Relaxed structures from a DFT study of Rh on Hf's site in HfZrO4 (P-1)

They can include metastable forms and reference structures, such as a clean host or a free molecule. Learned potentials proposed many of the starting structures, and made any amorphous part.

A periodic cell (Hf11O48RhZr12, charge -5), relaxed in r2SCAN with forces of up to 0.19 eV/Å left:
72
Lattice="-6.0065 5.1987 -5.2178 -6.0416 -5.2094 -5.2139 -3.3502 0.0228 10.493" pbc="T T T"
O -8.538 -0.899 -6.987
Zr -10.252 0.244 -6.672
Hf -7.323 -2.41 -6.33
Hf -7.32 2.819 -6.276
O -9.022 1.737 -5.93
O -6.633 -4.076 -5.293
O -10.938 -1.282 -5.3
O -6.243 1.281 -5.085
O -11.347 1.298 -5.019
O -8.131 -1.773 -4.387
O -8.05 3.475 -4.362
Hf -9.819 -2.844 -4.144
Hf -9.759 2.389 -4.06
Zr -6.854 -0.31 -3.704
Zr -12.066 -0.235 -3.691
O -8.602 0.853 -3.395
O -10.447 -1.378 -2.722
O -5.266 3.837 -2.717
O -5.413 -1.271 -2.576
O -5.824 1.373 -2.504
O -10.926 1.318 -2.446
O -5.965 -3.987 -2.305
O -12.762 -0.911 -1.824
O -7.696 -0.933 -1.77
O -2.481 -0.865 -1.767
O -7.611 4.305 -1.76
Zr -9.354 0.207 -1.486
Zr -4.241 0.172 -1.54
Zr -14.503 0.26 -1.499
Hf -6.436 -2.406 -1.091
Hf -6.432 2.814 -1.098
O -3.131 1.804 -0.857
O -8.232 -3.406 -0.821
O -8.115 1.721 -0.819
O -10.04 -1.304 -0.123
O -4.853 -1.302 -0.059
O -5.369 1.233 0.115
O -10.338 1.273 0.162
O -7.121 3.355 0.837
O -12.325 -1.797 0.86
O -7.181 -1.775 0.859
Hf -8.922 -2.825 1.144
Hf -8.9 2.395 1.111
O -7.891 -4.555 1.54
Zr -11.271 -0.15 1.534
Zr -0.788 -0.125 1.49
Zr -6.001 -0.234 1.558
O -7.756 0.843 1.787
O -2.634 0.856 1.793
O -12.86 0.898 2.091
O -9.584 -1.306 2.469
O -4.407 -1.345 2.505
O -9.565 3.814 2.548
O -10.119 -3.792 2.664
O -4.923 1.365 2.721
O -10.052 1.371 2.793
O -6.649 -0.708 3.502
O -7.586 -3.097 3.564
Zr -8.494 0.204 3.74
Zr -3.318 0.212 3.734
Hf -5.552 2.816 4.148
Hf -5.717 -2.43 4.23
O -7.305 1.78 4.424
O -3.869 -1.271 5.125
O -9.276 -1.162 5.069
O -9.1 3.877 5.168
O -4.49 1.274 5.313
Rh -7.389 -3.682 5.539
O -6.193 -1.657 6.043
Hf -8.035 2.401 6.352
Zr -5.106 -0.235 6.741
O -6.886 0.856 7.036

A periodic cell (Hf11O48RhZr12, charge +5), relaxed in HSE06 with forces of up to 0.23 eV/Å left:
72
Lattice="-6.0065 5.1987 -5.2178 -6.0416 -5.2094 -5.2139 -3.3502 0.0228 10.493" pbc="T T T"
O -10.585 1.185 -8.435
O -8.57 -0.855 -7.206
Zr -10.222 0.059 -6.505
Hf -7.44 -2.335 -6.398
Hf -7.354 2.78 -6.323
O -9.023 1.609 -6.001
O -10.92 -1.347 -5.243
O -6.214 1.32 -5.125
O -11.369 1.237 -5.046
O -6.235 -3.603 -4.94
O -8.152 -1.596 -4.567
O -8.163 3.525 -4.519
Hf -9.774 -2.837 -4.064
Hf -9.832 2.393 -4.138
Zr -6.981 -0.112 -3.727
Zr -12.041 -0.258 -3.649
Zr -6.943 4.855 -3.644
O -8.616 0.945 -3.361
O -5.427 -1.51 -2.925
O -10.435 -1.364 -2.678
O -5.321 3.791 -2.656
O -10.917 1.329 -2.46
O -5.769 1.259 -2.477
O -5.733 -4.048 -2.38
O -2.621 -1.035 -1.987
O -7.595 -0.912 -1.858
O -7.696 4.189 -1.856
O -12.766 -0.931 -1.791
Zr -14.414 0.142 -1.465
Zr -9.335 0.206 -1.501
Zr -4.192 0.239 -1.498
Hf -6.499 -2.375 -0.991
Hf -6.458 2.746 -1.044
O -2.968 1.657 -0.772
O -8.094 -3.573 -0.7
O -8.169 1.667 -0.72
O -4.897 -1.276 -0.166
O -9.941 -1.278 -0.074
O -10.545 1.278 0.15
O -5.295 1.271 0.165
O -7.19 -1.686 0.82
O -12.348 -1.595 0.806
O -7.252 3.54 0.768
Hf -8.921 2.42 1.113
Hf -8.852 -2.841 1.155
Zr -10.965 -0.282 1.486
Zr -5.979 -0.184 1.549
O -7.683 -4.277 1.946
O -7.675 0.944 1.878
O -2.476 0.955 1.899
O -9.558 -1.361 2.52
O -4.454 -1.345 2.504
O -9.537 3.883 2.567
O -10.057 1.346 2.722
O -10.049 -3.895 2.845
O -4.851 1.32 2.778
O -6.777 -0.91 3.518
Zr -8.394 0.345 3.704
Zr -3.319 0.206 3.75
Hf -5.53 -2.438 4.08
Hf -5.495 2.818 4.175
O -7.22 1.759 4.499
O -7.299 -3.503 4.595
O -9.141 -1.191 5.097
O -4.166 -1.277 5.192
O -9.162 4.029 5.195
O -4.395 1.312 5.403
Rh -8.19 -2.483 6.09
O -6.604 -1.751 6.085
Hf -7.983 2.435 6.366
Zr -5.033 -0.092 6.846
O -6.785 0.926 7.085

A periodic cell (Hf11O48RhZr12, charge +5, net moment 2 μB), relaxed in HSE06 with forces of up to 0.13 eV/Å left:
72
Lattice="-6.0065 5.1987 -5.2178 -6.0416 -5.2094 -5.2139 -3.3502 0.0228 10.493" pbc="T T T"
O -10.531 1.159 -8.44
O -8.521 -0.85 -7.112
Zr -10.215 0.082 -6.521
Hf -7.364 2.78 -6.302
O -9.044 1.663 -6.024
O -10.884 -1.347 -5.235
O -11.366 1.226 -5.052
O -6.196 1.347 -5.104
O -6.387 -3.598 -4.897
O -8.163 -1.652 -4.452
O -8.112 3.474 -4.439
Hf -9.818 2.384 -4.136
Zr -6.858 -0.07 -3.669
Zr -6.923 4.914 -3.664
Zr -12.021 -0.242 -3.648
O -8.644 0.803 -3.465
O -5.421 -1.551 -2.916
O -10.453 -1.387 -2.662
O -5.309 3.802 -2.655
O -10.902 1.336 -2.46
O -5.771 1.277 -2.47
O -5.705 -4.053 -2.401
O -2.532 -0.937 -1.891
O -12.747 -0.872 -1.752
O -7.572 -0.863 -1.815
O -7.649 4.27 -1.823
Zr -14.47 0.074 -1.535
Zr -9.326 0.186 -1.511
Zr -4.162 0.23 -1.488
Hf -6.465 2.777 -1.052
Hf -6.468 -2.376 -1.042
O -8.21 1.728 -0.79
O -3.016 1.703 -0.763
O -8.106 -3.539 -0.749
O -4.874 -1.292 -0.161
O -9.94 -1.268 -0.068
O -5.352 1.244 0.156
O -10.566 1.277 0.163
O -7.175 -1.723 0.802
O -12.331 -1.588 0.838
O -7.213 3.507 0.802
Hf -8.849 -2.845 1.119
Hf -8.914 2.402 1.1
Hf -3.862 2.304 1.17
Zr -10.95 -0.276 1.524
Zr -6.017 -0.229 1.547
O -7.72 0.897 1.836
O -7.688 -4.291 1.923
O -2.538 0.943 1.872
O -9.546 -1.388 2.51
O -4.444 -1.352 2.513
O -9.53 3.864 2.545
O -10.055 1.343 2.747
O -10.057 -3.904 2.815
O -4.903 1.309 2.779
O -6.779 -0.929 3.482
Zr -3.317 0.213 3.741
Zr -8.392 0.341 3.719
Hf -10.741 -2.383 4.078
Hf -5.5 -2.397 4.094
Hf -5.495 2.822 4.188
O -7.227 1.787 4.481
O -7.407 -3.429 4.579
O -9.17 -1.152 5.076
O -4.121 -1.269 5.175
O -9.147 4.047 5.195
O -4.407 1.308 5.392
Rh -8.206 -2.522 6.042
O -6.538 -1.71 6.059
Hf -7.972 2.461 6.374
Zr -5.087 -0.125 6.82
O -6.807 0.922 7.081

A periodic cell (Hf11O48RhZr12, charge +4, net moment 3 μB), relaxed in HSE06 with forces of up to 0.39 eV/Å left:
72
Lattice="-6.0065 5.1987 -5.2178 -6.0416 -5.2094 -5.2139 -3.3502 0.0228 10.493" pbc="T T T"
O -10.477 1.168 -8.412
O -8.544 -0.851 -7.172
Zr -10.208 0.061 -6.508
Hf -7.418 -2.373 -6.356
Hf -7.364 2.779 -6.305
O -9.03 1.629 -5.984
O -10.936 -1.343 -5.246
O -6.216 1.294 -5.116
O -6.276 -3.742 -5.012
O -11.369 1.236 -5.037
O -8.165 -1.617 -4.538
O -8.133 3.503 -4.468
Hf -9.801 -2.831 -4.072
Hf -9.818 2.384 -4.124
Zr -6.96 -0.171 -3.724
Zr -6.919 4.899 -3.671
Zr -12.057 -0.238 -3.634
O -8.615 0.912 -3.369
O -5.437 -1.584 -2.939
O -10.466 -1.349 -2.672
O -5.313 3.783 -2.665
O -5.78 1.253 -2.471
O -5.691 -4.066 -2.399
O -10.917 1.352 -2.45
O -2.557 -0.963 -1.905
O -7.608 -0.904 -1.832
O -7.656 4.249 -1.831
O -12.78 -0.869 -1.744
Zr -14.506 0.133 -1.472
Zr -9.335 0.211 -1.502
Zr -4.185 0.232 -1.499
Hf -6.461 2.76 -1.054
Hf -6.475 -2.377 -1.026
O -3.011 1.689 -0.78
O -8.088 -3.559 -0.716
O -8.195 1.708 -0.741
O -4.888 -1.283 -0.171
O -9.952 -1.271 -0.073
O -10.562 1.283 0.165
O -5.32 1.266 0.16
O -7.184 -1.693 0.802
O -12.349 -1.607 0.824
O -7.242 3.529 0.803
Hf -8.861 -2.831 1.134
Hf -8.919 2.411 1.12
Zr -10.971 -0.29 1.512
Zr -5.995 -0.193 1.541
O -7.701 0.921 1.852
O -2.509 0.946 1.886
O -7.7 -4.257 1.967
O -9.55 -1.368 2.515
O -4.437 -1.334 2.508
O -9.536 3.884 2.562
O -10.06 1.349 2.738
O -10.074 -3.891 2.809
O -4.872 1.337 2.775
O -6.763 -0.914 3.481
Zr -3.31 0.227 3.735
Zr -8.4 0.328 3.711
Hf -5.492 -2.381 4.096
Hf -5.515 2.834 4.178
O -7.232 1.768 4.481
O -7.335 -3.438 4.592
O -9.116 -1.196 5.055
O -4.113 -1.262 5.181
O -9.15 3.988 5.187
O -4.404 1.315 5.389
Rh -8.169 -2.545 6.038
O -6.531 -1.696 6.072
Hf -7.999 2.421 6.372
Zr -5.074 -0.108 6.833
O -6.808 0.916 7.079

A periodic cell (Hf11O48RhZr12, charge +3, net moment 2 μB), relaxed in HSE06 with forces of up to 0.25 eV/Å left:
72
Lattice="-6.0065 5.1987 -5.2178 -6.0416 -5.2094 -5.2139 -3.3502 0.0228 10.493" pbc="T T T"
O -10.5 1.109 -8.44
O -8.536 -0.85 -7.167
Zr -10.198 0.075 -6.512
Hf -7.396 -2.375 -6.343
Hf -7.347 2.795 -6.306
O -9.03 1.648 -5.995
O -10.935 -1.337 -5.254
O -6.216 1.308 -5.109
O -6.278 -3.725 -5.003
O -11.361 1.24 -5.036
O -8.171 -1.615 -4.53
O -8.117 3.501 -4.458
Hf -9.799 -2.835 -4.081
Hf -9.814 2.389 -4.117
Zr -6.945 -0.181 -3.717
Zr -6.903 4.914 -3.679
Zr -12.058 -0.246 -3.644
O -8.621 0.917 -3.369
O -5.449 -1.517 -2.875
O -10.461 -1.353 -2.68
O -5.313 3.784 -2.667
O -5.784 1.269 -2.473
O -5.694 -4.067 -2.388
O -10.934 1.349 -2.448
O -2.543 -0.936 -1.874
O -12.781 -0.894 -1.768
O -7.63 -0.895 -1.819
O -7.654 4.258 -1.832
Zr -9.344 0.221 -1.504
Zr -4.194 0.228 -1.507
Zr -14.462 0.195 -1.442
Hf -6.462 2.766 -1.06
Hf -6.466 -2.363 -1.046
O -3.014 1.7 -0.787
O -8.096 -3.548 -0.745
O -8.193 1.714 -0.75
O -4.886 -1.277 -0.158
O -9.959 -1.278 -0.079
O -10.538 1.27 0.168
O -5.324 1.268 0.156
O -7.185 -1.698 0.798
O -12.348 -1.608 0.821
O -7.24 3.519 0.793
Hf -8.858 -2.842 1.12
Hf -8.926 2.412 1.121
Zr -10.968 -0.293 1.511
Zr -6 -0.198 1.546
O -7.71 0.92 1.849
O -7.716 -4.292 1.919
O -2.521 0.931 1.871
O -9.545 -1.372 2.506
O -4.442 -1.34 2.508
O -9.545 3.869 2.559
O -10.064 1.342 2.746
O -10.064 -3.887 2.812
O -4.874 1.337 2.772
O -6.754 -0.887 3.469
Zr -3.321 0.213 3.732
Zr -8.403 0.317 3.718
Hf -5.556 -2.408 4.115
Hf -5.518 2.833 4.171
O -7.303 -3.484 4.545
O -7.234 1.764 4.484
O -9.127 -1.181 5.07
O -4.133 -1.272 5.182
O -9.142 4.006 5.183
O -4.405 1.303 5.388
Rh -8.154 -2.536 6.082
O -6.528 -1.739 6.116
Hf -7.998 2.42 6.373
Zr -5.069 -0.128 6.842
O -6.805 0.917 7.08

A periodic cell (Hf11O48RhZr12, charge +2, net moment 3 μB), relaxed in HSE06 with forces of up to 0.29 eV/Å left:
72
Lattice="-6.0065 5.1987 -5.2178 -6.0416 -5.2094 -5.2139 -3.3502 0.0228 10.493" pbc="T T T"
O -8.592 -0.854 -7.117
Zr -10.354 0.179 -6.638
Hf -7.414 -2.341 -6.324
Hf -7.356 2.805 -6.296
O -9.084 1.696 -6.055
O -10.946 -1.294 -5.29
O -6.232 1.252 -5.111
O -6.151 -3.82 -4.972
O -11.36 1.261 -5
O -8.136 -1.68 -4.485
O -8.101 3.488 -4.447
Hf -9.828 -2.829 -4.09
Hf -9.778 2.384 -4.123
Zr -6.91 -0.246 -3.699
Zr -12.06 -0.235 -3.645
O -8.594 0.878 -3.389
O -5.345 -1.588 -2.863
O -10.465 -1.356 -2.682
O -5.33 3.798 -2.691
O -5.784 1.264 -2.474
O -10.896 1.335 -2.444
O -5.979 -4.1 -2.239
O -2.536 -0.926 -1.877
O -12.777 -0.87 -1.755
O -7.598 -0.924 -1.824
O -7.717 4.219 -1.815
Zr -9.321 0.199 -1.501
Zr -4.204 0.21 -1.494
Zr -14.48 0.194 -1.438
Hf -6.467 -2.47 -1.067
Hf -6.471 2.778 -1.06
O -3.011 1.686 -0.782
O -8.206 -3.5 -0.718
O -8.179 1.687 -0.735
O -4.905 -1.281 -0.157
O -10.01 -1.242 -0.055
O -10.534 1.31 0.168
O -5.337 1.273 0.151
O -7.204 -1.724 0.83
O -12.39 -1.609 0.836
O -7.223 3.498 0.814
Hf -8.898 -2.802 1.149
Hf -8.927 2.405 1.135
Zr -11.086 -0.215 1.546
Zr -6.02 -0.218 1.525
Zr -0.881 -0.213 1.596
O -13.049 1.179 1.804
O -7.748 -4.302 1.902
O -7.729 0.903 1.856
O -2.585 0.91 1.857
O -9.601 -1.322 2.538
O -4.452 -1.347 2.492
O -9.54 3.888 2.559
O -10.075 -3.86 2.835
O -4.907 1.347 2.776
O -10.057 1.366 2.759
O -6.743 -0.87 3.459
Zr -3.339 0.232 3.734
Zr -8.423 0.276 3.73
Hf -5.507 -2.387 4.086
Hf -5.537 2.838 4.181
O -7.283 -3.432 4.448
O -7.263 1.768 4.477
O -9.084 -1.272 5.128
O -4.098 -1.243 5.176
O -9.142 3.984 5.183
O -4.467 1.329 5.416
O -6.469 -1.671 6.015
Rh -8 -2.639 6.12
Hf -8.029 2.404 6.361
Zr -5.066 -0.106 6.842
O -6.826 0.897 7.073

A periodic cell (Hf11O48RhZr12, charge +1, net moment 2 μB), relaxed in HSE06 with forces of up to 0.21 eV/Å left:
72
Lattice="-6.0065 5.1987 -5.2178 -6.0416 -5.2094 -5.2139 -3.3502 0.0228 10.493" pbc="T T T"
O -8.581 -0.853 -7.09
Zr -10.319 0.218 -6.691
Hf -7.388 -2.371 -6.311
Hf -7.361 2.796 -6.297
O -9.077 1.704 -6.019
O -10.941 -1.273 -5.31
O -6.237 1.225 -5.109
O -6.206 -3.877 -5.049
O -11.371 1.266 -5.033
O -8.124 -1.696 -4.463
O -8.088 3.477 -4.418
Hf -9.831 -2.821 -4.109
Hf -9.78 2.376 -4.106
Zr -6.882 -0.274 -3.687
Zr -12.057 -0.221 -3.647
O -8.601 0.868 -3.382
O -5.306 -1.478 -2.783
O -10.478 -1.347 -2.691
O -5.329 3.829 -2.712
O -5.798 1.302 -2.477
O -5.925 -3.991 -2.353
O -10.92 1.348 -2.44
O -7.621 -0.907 -1.806
O -2.514 -0.894 -1.827
O -7.676 4.277 -1.799
O -12.789 -0.857 -1.747
Zr -14.523 0.193 -1.457
Zr -9.335 0.214 -1.497
Zr -4.223 0.196 -1.512
Hf -6.455 -2.426 -1.077
Hf -6.46 2.801 -1.068
O -3.029 1.707 -0.79
O -8.198 -3.487 -0.735
O -8.176 1.713 -0.746
O -4.898 -1.276 -0.116
O -10.031 -1.248 -0.063
O -5.347 1.273 0.14
O -10.507 1.294 0.163
O -12.379 -1.653 0.84
O -7.216 -1.712 0.822
O -7.213 3.5 0.827
Hf -8.92 -2.801 1.139
Hf -8.92 2.395 1.137
Zr -11.142 -0.2 1.545
Zr -6.02 -0.221 1.534
Zr -0.879 -0.199 1.561
O -2.599 0.903 1.841
O -13.001 1.069 1.799
O -7.743 -4.283 1.908
O -7.731 0.896 1.859
O -9.607 -1.322 2.538
O -4.446 -1.343 2.514
O -9.554 3.886 2.548
O -10.085 -3.858 2.802
O -10.058 1.361 2.767
O -4.915 1.353 2.766
O -6.753 -0.888 3.442
Zr -8.442 0.239 3.74
Zr -3.336 0.243 3.729
Hf -5.522 -2.365 4.14
Hf -5.557 2.835 4.175
O -7.304 -3.439 4.511
O -7.277 1.749 4.471
O -9.056 -1.315 5.161
O -4.06 -1.247 5.16
O -9.141 3.955 5.165
O -4.472 1.307 5.397
O -6.401 -1.695 6.046
Rh -7.965 -2.749 6.174
Hf -8.036 2.4 6.362
Zr -5.133 -0.161 6.812
O -6.837 0.916 7.087

A periodic cell (Hf11O48RhZr12, net moment 1 μB), relaxed in HSE06 with forces of up to 0.15 eV/Å left:
72
Lattice="-6.0065 5.1987 -5.2178 -6.0416 -5.2094 -5.2139 -3.3502 0.0228 10.493" pbc="T T T"
O -8.578 -0.868 -7.069
Zr -10.291 0.252 -6.747
Hf -7.382 -2.38 -6.321
Hf -7.358 2.801 -6.302
O -9.066 1.715 -5.997
O -10.944 -1.267 -5.33
O -6.229 -3.877 -5.08
O -6.25 1.233 -5.111
O -11.371 1.277 -5.047
O -8.125 -1.709 -4.457
O -8.086 3.484 -4.419
Hf -9.838 -2.818 -4.128
Hf -9.78 2.374 -4.106
Zr -6.887 -0.28 -3.687
Zr -12.057 -0.218 -3.67
O -8.607 0.869 -3.38
O -5.334 -1.465 -2.756
O -10.484 -1.348 -2.711
O -5.341 3.819 -2.729
O -5.807 1.301 -2.481
O -5.943 -3.988 -2.367
O -10.929 1.342 -2.446
O -12.795 -0.873 -1.77
O -7.643 -0.912 -1.806
O -2.517 -0.889 -1.825
O -7.679 4.282 -1.808
Zr -14.516 0.209 -1.464
Zr -9.347 0.212 -1.495
Zr -4.235 0.189 -1.519
Hf -6.461 -2.426 -1.083
Hf -6.457 2.812 -1.081
O -8.172 1.711 -0.757
O -3.043 1.71 -0.808
O -8.212 -3.485 -0.749
O -10.051 -1.253 -0.083
O -4.904 -1.274 -0.112
O -5.357 1.269 0.132
O -10.493 1.291 0.154
O -12.372 -1.708 0.837
O -7.231 -1.712 0.815
O -7.215 3.5 0.814
Hf -8.949 -2.794 1.13
Hf -8.922 2.391 1.127
Zr -11.228 -0.168 1.549
Zr -6.028 -0.229 1.531
Zr -0.87 -0.188 1.543
O -7.73 0.895 1.846
O -2.61 0.898 1.823
O -12.944 0.987 1.832
O -7.75 -4.282 1.886
O -9.616 -1.322 2.533
O -4.454 -1.346 2.51
O -9.563 3.881 2.534
O -10.085 -3.856 2.786
O -10.049 1.365 2.766
O -4.922 1.351 2.753
O -6.767 -0.896 3.433
Zr -8.466 0.233 3.725
Zr -3.341 0.237 3.717
Hf -5.542 -2.375 4.149
Hf -5.567 2.829 4.164
O -7.279 -3.492 4.511
O -7.291 1.739 4.454
O -4.043 -1.255 5.141
O -9.083 -1.285 5.152
O -9.137 3.957 5.151
O -4.482 1.291 5.381
O -6.363 -1.715 6.047
Rh -7.992 -2.724 6.151
Hf -8.042 2.391 6.353
Zr -5.145 -0.19 6.79
O -6.857 0.889 7.071

A periodic cell (Hf11O48RhZr12, charge -1), relaxed in HSE06 with forces of up to 0.29 eV/Å left:
72
Lattice="-6.0065 5.1987 -5.2178 -6.0416 -5.2094 -5.2139 -3.3502 0.0228 10.493" pbc="T T T"
O -8.577 -0.875 -7.054
Zr -10.293 0.262 -6.749
Hf -7.371 -2.39 -6.31
Hf -7.349 2.812 -6.294
O -9.063 1.725 -5.99
O -10.947 -1.263 -5.327
O -6.282 -3.905 -5.08
O -6.256 1.244 -5.099
O -11.358 1.288 -5.014
O -8.13 -1.718 -4.445
O -8.079 3.487 -4.412
Hf -9.844 -2.823 -4.128
Hf -9.773 2.374 -4.088
Zr -6.879 -0.297 -3.675
Zr -12.057 -0.218 -3.665
O -8.599 0.867 -3.373
O -5.362 -1.465 -2.726
O -10.484 -1.353 -2.71
O -5.337 3.807 -2.726
O -5.816 1.296 -2.475
O -10.921 1.34 -2.434
O -6.001 -4.056 -2.27
O -12.795 -0.877 -1.768
O -7.665 -0.926 -1.798
O -2.511 -0.876 -1.799
O -7.699 4.257 -1.809
Zr -9.354 0.212 -1.487
Zr -4.245 0.178 -1.519
Zr -14.517 0.227 -1.448
Hf -6.459 -2.435 -1.078
Hf -6.457 2.816 -1.083
O -3.061 1.722 -0.812
O -8.228 -3.475 -0.746
O -8.164 1.699 -0.749
O -10.061 -1.257 -0.086
O -4.904 -1.274 -0.097
O -5.364 1.264 0.136
O -10.49 1.289 0.162
O -12.372 -1.724 0.841
O -7.236 -1.717 0.822
O -7.206 3.488 0.819
Hf -8.962 -2.796 1.135
Hf -8.928 2.394 1.13
Zr -6.031 -0.232 1.538
Zr -0.851 -0.176 1.545
Zr -11.254 -0.163 1.561
O -7.735 0.894 1.844
O -2.616 0.894 1.821
O -12.957 0.959 1.832
O -7.766 -4.307 1.859
O -9.618 -1.32 2.527
O -4.461 -1.345 2.517
O -9.557 3.876 2.543
O -10.076 -3.843 2.787
O -4.929 1.347 2.755
O -10.056 1.367 2.775
O -6.77 -0.881 3.438
Zr -8.483 0.236 3.729
Zr -3.337 0.234 3.718
Hf -5.55 -2.362 4.166
Hf -5.57 2.825 4.163
O -7.266 -3.49 4.431
O -7.296 1.739 4.457
O -9.106 -1.251 5.13
O -3.984 -1.253 5.133
O -9.12 3.953 5.157
O -4.493 1.286 5.381
Rh -7.963 -2.693 6.086
O -6.261 -1.7 6.056
Hf -8.047 2.383 6.362
Zr -5.135 -0.207 6.789
O -6.868 0.871 7.07

A periodic cell (Hf11O48RhZr12, charge -2, net moment 1 μB), relaxed in HSE06 with forces of up to 0.16 eV/Å left:
72
Lattice="-6.0065 5.1987 -5.2178 -6.0416 -5.2094 -5.2139 -3.3502 0.0228 10.493" pbc="T T T"
O -8.56 -0.926 -7.017
Zr -10.253 0.246 -6.761
Hf -7.363 -2.401 -6.292
Hf -7.339 2.83 -6.281
O -9.049 1.731 -5.985
O -10.95 -1.272 -5.323
O -6.321 -3.919 -5.107
O -6.258 1.325 -5.075
O -11.354 1.291 -5.015
O -8.149 -1.744 -4.401
O -8.08 3.504 -4.407
Hf -9.85 -2.832 -4.128
Hf -9.779 2.382 -4.088
Zr -6.898 -0.278 -3.688
Zr -12.052 -0.219 -3.671
O -8.605 0.875 -3.378
O -10.488 -1.354 -2.714
O -5.383 -1.392 -2.696
O -5.336 3.81 -2.72
O -5.819 1.315 -2.474
O -10.918 1.34 -2.439
O -5.987 -4.045 -2.275
O -12.795 -0.888 -1.776
O -7.685 -0.923 -1.792
O -2.509 -0.866 -1.794
O -7.689 4.265 -1.805
Zr -9.361 0.212 -1.486
Zr -4.26 0.174 -1.526
Zr -14.509 0.247 -1.443
Hf -6.453 -2.424 -1.091
Hf -6.456 2.818 -1.083
O -8.223 -3.473 -0.764
O -8.168 1.706 -0.76
O -3.081 1.716 -0.804
O -10.048 -1.275 -0.107
O -4.896 -1.278 -0.086
O -5.384 1.252 0.136
O -10.482 1.276 0.166
O -12.343 -1.76 0.84
O -7.227 -1.728 0.82
O -7.202 3.479 0.821
Hf -8.96 -2.804 1.124
Hf -8.933 2.395 1.124
Zr -6.04 -0.235 1.544
Zr -0.836 -0.156 1.541
Zr -11.227 -0.199 1.586
O -7.771 -4.327 1.829
O -7.743 0.888 1.825
O -2.623 0.88 1.821
O -12.892 0.797 1.893
O -9.59 -1.339 2.508
O -4.469 -1.347 2.525
O -9.551 3.871 2.55
O -10.067 -3.841 2.775
O -4.934 1.342 2.751
O -10.057 1.372 2.784
O -6.782 -0.874 3.448
Zr -3.334 0.227 3.718
Zr -8.504 0.254 3.732
Hf -5.571 -2.365 4.183
Hf -5.57 2.822 4.156
O -7.237 -3.517 4.381
O -7.297 1.742 4.455
O -3.953 -1.256 5.132
O -9.297 -1.094 5.061
O -9.1 3.974 5.168
O -4.486 1.275 5.369
Rh -7.969 -2.669 6.079
O -6.221 -1.695 6.063
Hf -8.038 2.393 6.372
Zr -5.125 -0.208 6.789
O -6.868 0.868 7.068

A periodic cell (Hf11O48RhZr12, charge -3), relaxed in HSE06 with forces of up to 0.18 eV/Å left:
72
Lattice="-6.0065 5.1987 -5.2178 -6.0416 -5.2094 -5.2139 -3.3502 0.0228 10.493" pbc="T T T"
O -8.524 -0.906 -7.038
Zr -10.196 0.276 -6.824
Hf -7.309 -2.421 -6.289
Hf -7.326 2.827 -6.285
O -8.945 1.643 -5.91
O -6.515 -4.081 -5.292
O -10.956 -1.233 -5.333
O -11.357 1.311 -5.077
O -6.24 1.321 -5.074
O -8.144 -1.744 -4.401
O -8.075 3.49 -4.398
Hf -9.852 -2.812 -4.14
Hf -9.799 2.389 -4.095
Zr -12.052 -0.207 -3.686
Zr -6.922 -0.246 -3.725
O -8.617 0.895 -3.359
Rh -4.45 -2.82 -3.286
O -10.483 -1.349 -2.724
O -5.327 3.873 -2.734
O -5.442 -1.176 -2.63
O -10.945 1.342 -2.464
O -5.81 1.399 -2.48
O -5.986 -3.912 -2.445
O -12.778 -0.875 -1.773
O -7.721 -0.908 -1.786
O -7.657 4.331 -1.792
O -2.477 -0.819 -1.746
Zr -9.371 0.23 -1.498
Zr -4.24 0.228 -1.514
Hf -6.441 -2.376 -1.092
Hf -6.453 2.856 -1.093
O -8.21 -3.462 -0.81
O -8.179 1.742 -0.779
O -3.123 1.808 -0.846
O -10.039 -1.289 -0.111
O -4.866 -1.26 -0.075
O -5.391 1.262 0.13
O -10.482 1.246 0.152
O -7.199 -1.746 0.83
O -7.189 3.452 0.836
O -12.29 -1.829 0.855
Hf -8.95 -2.838 1.086
Hf -8.935 2.393 1.116
Zr -0.854 -0.148 1.46
Zr -11.154 -0.261 1.562
Zr -6.027 -0.224 1.559
O -7.801 -4.394 1.734
O -12.891 0.659 1.723
O -7.755 0.861 1.809
O -2.666 0.86 1.78
O -9.537 -1.358 2.502
O -4.469 -1.348 2.53
O -9.56 3.851 2.538
O -10.078 -3.829 2.68
O -4.947 1.353 2.732
O -10.06 1.356 2.775
O -6.745 -0.818 3.497
Zr -8.522 -4.931 3.749
Zr -3.357 0.212 3.703
Zr -8.508 0.232 3.752
Hf -5.583 2.815 4.139
O -7.34 -3.463 4.214
Hf -5.696 -2.422 4.249
O -7.308 1.753 4.439
O -3.992 -1.263 5.143
O -9.302 -1.109 5.07
O -9.067 3.929 5.162
O -4.484 1.249 5.322
O -6.234 -1.827 6.193
Hf -8.034 2.412 6.376
Zr -5.14 -0.244 6.774
O -6.879 0.841 7.045
